trigonal Fe2NaO4Pt (space group P-3m1, no. 164); r2SCAN+U; volume 11 A^3/atom
monoclinic NbS4Tc (space group Pm, no. 6); HSE06+D3; volume 17 A^3/atom
ScSI (space group Pmmn); r2SCAN; volume 31 A^3/atom
monoclinic ordered Ga0.75Al0.25N (space group Cm, no. 8); HSE06; volume 11 A^3/atom